1. O vacancy plus F close to the interface between SiO₂ and a polar face of Al₀.₂₅Ga₀.₇₅N, 1.0 Å into amorphous SiO₂ from interface 1 (metal-polar Al₀.₂₅Ga₀.₇₅N(0001)/SiO₂): r2SCAN (remark: one site in one model; not checked against measurements) F dissociation energy to an interstitial site 4.1 Å into a-SiO₂, EF at the Al₀.₂₅Ga₀.₇₅N CBM (positive if bound) 1.11 eV
2. cubic boron nitride, Zn interstitial (Znᵢ), neutral charge state: PBEsol (partly with r²SCAN force constants) + T-matrix and Boltzmann transport (remark: the same calculation in r2SCAN missed its lab check; from a small supercell, whose images affect the defect strongly) κ_lat(300 K) at a defect concentration of 1×10¹⁷ cm⁻³ 860 W/mK, lattice thermal conductivity (LTC) with 1 × 10^18 defects/cm^3 at T = 300 K 801 W/mK, κph (T = 300 K, n_def = 1 × 10¹⁹ cm⁻³) 568 W/mK, lattice thermal conductivity at 300 K for a defect concentration of 1 × 10²⁰ cm⁻³ 218 W/mK
3. β-Si3N4(0001) with 6.0 Si-H and 6.0 NH per nm², etch step (*N)2(*NH)SiH + HF(g) → (*N)(*NH)SiHF + *NH (HF breaking the Si-N back bond (to *N)), 1.50 nm² cell: RPBE//r²SCAN+rVV10 (remark: r2SCAN+rVV10 missed its lab check on barriers) reaction barrier measured from the adsorbed initial state 0.91 eV, transition-state energy relative to the separated reactants 0.78 eV, backward barrier 0.20 eV
4. rutile GeO2 (P42/mnm), interstitial Ti: HSE06 (remark: a lower state may be missing; a further charge may be stable; this method missed its lab check) q_max (stable charge states) 4 e, minimum stable charge q_min 0.00 e
5. hydroxylated monoclinic HfO2(-111), with 2.3 terminal OH, 2.3 bridging OH and 2.3 H2O per nm², N atom (in C8H24N4Ta; bonded to 2 C and Ta, and to Hf of the surface) of the adsorbed product of the step O-H* + Ta(NMe2)5 → O-Ta(NMe2)4* + HNMe2, coverage 0.76 per nm²: HSE06 ΔSCF on r²SCAN+rVV10 geometries (remark: its lab check passed, but had no case like this; the product may have lower forms) N 1s binding energy (referenced to the vacuum level of the adsorbate-free surface, calibrated to one measured line) 402.52 eV
6. OH-terminated amorphous InGaZnO₄ (6.9 OH nm⁻²), band of the Ga-O stretch of O bonded to Ga, In and Zn (mixed with the Zn-O stretch of O bonded to two Ga and two Zn; one mode per cell) at the reacting site after the step O-H* + ZnEt2 → O-ZnEt* + C2H6, cell area 1.2 nm²: rev-vdW-DF2 (remark: one small patch, and a learned potential made the glass; the product may have lower forms) mean length of the bonds involved in the stretch 1.914 Å
7. slab of Ge(111) whose top-layer atoms are each capped with one H, etch step (*Ge)GeH2F → *GeH + GeHF(g) (GeHF leaving), 1.25 nm² surface cell: rev-vdW-DF2//r²SCAN+rVV10 (remark: r2SCAN+rVV10 missed its lab check on desorption) reaction energy E_rxn with the separated products as the final state 1.52 eV
8. [Ca(SO₄)(H₂O)₇] in aqueous solution, square antiprismatic, singlet, ligand bound by 1 sulfuryl O; ligand, in any protonation state: sulfate: B3LYP-D4/C-PCM with no outer waters O–H bond length of the H with the most positive partial charge 0.970 Å, ZPVE 488.1 kJ mol⁻¹, CN(Ca) 8
9. unfunctionalized (101̄0) face of ZnO in the wurtzite structure, Zr atom (in C9H17N2Zr; bonded to 2 N and 5 C, and to 2 O of the surface) of the adsorbed product of the step ZrCp(NMe2)3 → Zr(C5H5)(NMe2)2* + NMe2*, adsorbate coverage of 0.75 per nm²: r²SCAN ΔSCF on r²SCAN+rVV10 geometries (remark: its lab check passed, but had no case like this; its calibration, in a metal, may not carry over; the product may have lower forms; less sure for a transition metal in a compound) Zr 3d5/2 binding energy (referenced to the vacuum level of the adsorbate-free surface, calibrated to one measured line) 186.99 eV
10. TiN(111), with a full layer of NH in the places of the next N, surface N atom (bonded to 3 Ti, and to Ti of the adsorbate; level with the adsorbate-free surface's top heavy atom) beside the adsorbed product of the step N-H* + TiI4 → N-TiI3* + HI, coverage 1.08 per nm²: PBEsol ΔSCF on r²SCAN+rVV10 geometries (remark: its lab check passed, but had no case like this; an idealized termination; the product may have lower forms) N 1s core-level binding energy (CLBE, Fermi-level reference, aligned to one measured peak) 396.38 eV, XPS chemical shift of N 1s from the substrate component -1.06 eV
11. reaction Pt(CH3)2(CO)2* → Pt(CH3)(CO)2* + CH3* on Si-terminated PtSi(011) (axes b < a < c) precovered with 15.8 Si per nm², surface cell area 1.58 nm²: rev-vdW-DF2 (remark: the barrier may be too high, as the path starts above the reactants' lowest state; the surface itself rearranges; the search may have missed a lower arrangement of the layer) stretched Pt-C bond length in the TS geometry (bond breaking) 2.27 Å, imaginary frequency of the transition state (magnitude, rigid slab) 116 1/cm, transition-state net Bader charge of the adsorbate -0.90 e, ΔZPE‡ (forward) -0.04 eV
12. wurtzite GaN (P63mc), Be on Ga's site next to a vacancy of N, net spin 1 μB at charge +1 and 0 μB at charge 0: HSE06 (remark: one charge is never the lowest (negative U)) ε(0/+1) − Ev 0.90 eV, Ec − ε(0/+1) 2.31 eV
13. In₂O₃ in the amorphous phase, O atom (bonded to 4 In; 2.78 Å from the defect) at an O vacancy (charge 0; the missing O was bonded to 3 In; nearest metals In at 1.8 Å, In at 2.0 Å, In at 2.6 Å, In at 3.5 Å and In at 3.8 Å): HSE06 on r²SCAN geometries (remark: such values missed their lab check; a learned potential made the glass; the structure isn't a minimum in HSE06) nuclear quadrupole coupling constant C_Q of ¹⁷O 2.31 MHz
14. monoclinic ZrO2 (P21/c), Mo on Zr's site, charge +1, spin 1/2, about C1 symmetry, nucleus: Zr with 7 O at 2.05 to 2.27 Å, 3.43 Å from the atom with the most spin: DD-PBE0 on HSE06 geometries (remark: hardly checked against measurements for such a metal; the isotropic part lacks core polarization) Zr-91 spin-dipolar hyperfine constant A_dip (A∥ = A_iso + 2A_dip) -1.35 MHz
15. amorphous In-Ga-Zn oxide (In:Ga:Zn = 1:2:1), O atom (of a hydroxyl; neighbours In at 2.17 Å (which has 5 O), In at 2.26 Å (6 O), Zn at 2.26 Å (5 O); H at 0.971 Å; 0.97 Å from the defect) at interstitial H (charge +1; as a hydroxyl; nearest metals In at 2.6 Å, Zn at 2.7 Å, In at 2.8 Å, Zn at 2.9 Å and In at 3.0 Å), 1 eV broadening, energy scale calibrated to ZnO's measured peak: LAK with a full core hole on r²SCAN geometries (remark: not checked against measurements; a learned potential made the glass) maximum cross-section σ_max of the 1st of 3 O K-edge absorption peaks 1.35 Mb, O K-edge XAS peak cross-section (peak 2 of 3) 0.59 Mb, O K-edge XAS peak height (absolute cross section, 3rd of 3 peaks) 0.49 Mb
16. a 2-atom Re cluster on α-cristobalite SiO2(101) with 4.9 F per nm², lowest heaped or upright form: r²SCAN+rVV10 (remark: may include a change of the surface itself) minimum Re–Re distance within the cluster 2.11 Å, closest contact with a surface O atom 2.18 Å, Σq_Bader over the cluster atoms 0.32 e, net spin magnetisation of the cluster by Hirshfeld partitioning 2.0 Bohr magnetons, E_adh, frozen free-cluster reference (positive = bound) 0.59 eV
17. interstitial O near the interface of monoclinic HfO2(001) on amorphous SiO2, 0.3 Å into the monoclinic HfO2 from interface 2, bonded to 2 O at charge +2, bonded to 2 Hf + 1 Si at charge -2: TASK (remark: one site in one model; the same calculation in HSE06 missed its lab check) height of the 0/-2 charge-state transition level above the valence band maximum of monoclinic HfO₂ 1.81 eV
18. Mn_Al at the Σ5(210)[001] STGB in NiAl (CsCl structure), solute coverage of 1.36 nm⁻²: PBEsol + Landauer transport (remark: the same calculation in r2SCAN missed its lab check on pure metals' clean boundaries; what a magnetic solute adds depends strongly on the functional; may not be converged) RA_doped − RA_clean 0.052 fΩ m², areal resistance 0.835 fΩ m², electron reflection coefficient R (mean) 46.1 %, conductance per area from the Landauer formula 0.5518 ×10¹⁵ S/m²
19. vacant oxygen site near the boundary between amorphous SiO₂ and the (010) face of β-phase Ga₂O₃, 5.3 Å into the β-Ga2O3 from interface 1, at a site bonded to 3 Ga, Fermi level at the VBM of β-Ga2O3, against O2 molecules: r2SCAN (remark: one site in one model; not checked against measurements) E_form(q = +2) 0.83 eV, E_form(q = +1) 3.08 eV, E_form(q = 0) 4.79 eV
20. SiHCl3 adsorbed on Ni-terminated δ-Ni2Si(100) (axes b < a < c) precovered with 22.9 Ni per nm², surface cell area 1.05 nm²: rev-vdW-DF2 (remark: this method missed its lab check on clean surfaces; an adsorbed state may be short-lived; it may split as it lands) Ead (negative = bound) -0.98 eV
21. OH on the Al/Ru-terminated (110) surface of RuAl: rev-vdW-DF2 net Bader charge of the adsorbate -0.85 e, change in work function due to adsorption of one adsorbate per 1.01 nm² -0.41 eV, top harmonic vibrational frequency of the adsorbed species 3595 1/cm
22. hexagonal lanthana, Si-O pair (Si_La–Oᵢ), charge -1, at a 4-fold site of O, C1 but nearly Cs symmetry, local vibrational mode: the 3rd highest of 5: PBEsol at r²SCAN's lattice (remark: its lab check passed, but had no case like this; the structure may be metastable in r2SCAN) wave number within the harmonic approximation 765 1/cm
23. AlN(0001) with 0.75 F per top-layer Al atom, surface F atom (bonded to Al; 0.1 Å below the adsorbate-free surface's top heavy atom; one of 7 alike) beside intact adsorbed SiH2Cl2, adsorbate coverage of 1.00 per nm²: PBEsol ΔSCF on r²SCAN+rVV10 geometries (remark: its lab check passed, but had no case like this; the slab has an unscreened polarization field; the slab's own field lowers the top's lines by roughly 0.55 eV against the substrate's; at best metastable, as a reacted form is lower; a bond of the surface opens) F 1s binding energy (referenced to the vacuum level of the adsorbate-free surface, calibrated to one measured line) 690.06 eV
24. 4H-silicon carbide (P6₃mc, No. 186), vanadium-on-Si substitution paired with a C self-interstitial, minimum-energy configuration at every charge state: HSE06 (remark: a charge isn't stable at this strain; not checked against measurements) Fermi level above EV at which the stable charge state changes between 0 and -1, with -2% biaxial strain in the (001) plane 1.318 eV
25. reaction Zr(N(CH3)2)3* → Zr(N(CH3)2)2* + N(CH3)2* on Al-terminated D023-ZrAl3(110): RPBE//rev-vdW-DF2 (remark: this method puts whole depositions too far uphill) ΔE_rxn (species adsorbed separately) -0.57 eV
26. gas-phase reaction Pt(NH₂)₃F₃ + NH₃ → Pt(NH₂)₄F₂ + HF: PBE0-D3(BJ)//ωB97X-D3(BJ) (remark: the same calculation in ωB97M-V missed its lab check on activation energies; spin-contaminated; part of the path wasn't followed, so the barrier may be higher) singlet TS enthalpy relative to isolated reactants (T = 298 K) 56.7 kJ mol⁻¹
27. adsorbate-free cubic-phase TaN(100) with structural distortion, surface Ta atom (bonded to 5 N, and to N of the adsorbate; 0.7 Å below the adsorbate-free surface's top heavy atom) beside intact adsorbed trisilylamine, adsorbate coverage of 0.65 per nm²: r²SCAN ΔSCF on r²SCAN+rVV10 geometries (remark: its lab check passed, but had no case like this; the thin slab distorts; the surface is metastable, as it has a lower form; the slab is probably too thin, so it may be 0.4 eV off; its calibration, in a metal, may not carry over; at best metastable, as a reacted form is lower; a bond of the surface opens) Ta 4f7/2 core-level binding energy (CLBE, Fermi-level reference, aligned to one measured peak) 23.77 eV
28. amorphous indium gallium zinc oxide with an atomic ratio of In:Ga:Zn = 1:4:1, O atom (bonded to 1 In, 2 Ga and 1 Zn; 3.23 Å from the defect) at an O vacancy holding one H (charge +1; as H on metal; the missing O was bonded to 3 Ga; nearest metals Ga at 1.7 Å, Ga at 1.9 Å, Ga at 2.4 Å, Ga at 3.6 Å and Ga at 3.8 Å): r2SCAN (remark: not checked against measurements; a learned potential made the glass; without the cell's charged background, about 0.2 eV higher per unit of positive charge; with the core hole its sign may differ) O 1s binding energy shift without final-state effects, relative to the O average in the defect-free film 0.11 eV, O 1s binding energy shift without final-state effects, relative to the same atom in the absence of the defect 0.14 eV
29. aqueous half-reaction [Cu(HO2)(H2O)5]²⁺ + e⁻ ⇌ [Cu(HO2)(H2O)4]⁺ + H2O, ligand, in any protonation state: peroxide: ωB97M-V/C-PCM//B3LYP-D4 with no outer waters and a literature proton hydration energy (remark: the same calculation in ωB97M-V/SMD missed its lab check; a ligand is largely a radical, so the oxidation state is only formal) standard-state reduction potential referenced to SHE 1.69 V
30. ZrC (Fm-3m), dissolved Sn, rich limits set by the pure elements or spontaneous vacancies, ignoring other compounds: RPBE on r²SCAN geometries (remark: the same calculation in r2SCAN missed its lab check; this route is in doubt) equilibrium activation energy Q for diffusion via Zr vacancies in the Zr-rich limit, measured from its lowest-energy site 9.57 eV, equilibrium activation energy Q for diffusion via Zr vacancies in the C-rich limit, measured from its lowest-energy site 8.69 eV
31. reaction Ru(Me-amd)2(CO)2* → Ru(CH3NC(CH3)NCH2)(Me-amd)(CO)2* + H* on Ru(0001) precovered with 12.6 Si per nm², 1.59 nm² cell, Me-amd: N,N'-dimethylacetamidinate: harmonic transition-state theory on r²SCAN+rVV10//rev-vdW-DF2 (remark: the same calculation in rev-vdW-DF2 missed its lab check on clean surfaces' barriers; the surface itself rearranges; an adsorbed state may be short-lived; the layer has a lower arrangement that the search missed; the search may have missed a lower arrangement of the layer) base-10 logarithm of the forward reaction rate constant in s⁻¹ at 200 °C 7.8, base-10 logarithm of the forward reaction rate constant in s⁻¹ at 300 °C 8.5, base-10 logarithm of the forward reaction rate constant in s⁻¹ at 400 °C 9.0
32. wurtzite BeO (P63mc), B on Be's site, net spin 0 μB at charge +1 and 1 μB at charge 0: r2SCAN (remark: one charge is never the lowest (negative U); one vibration describes it poorly; such barriers missed their lab check, and real ones can be far lower) classical hole trapping barrier from configuration-coordinate potential energy curves, defect charge 0 before capture 2.36 eV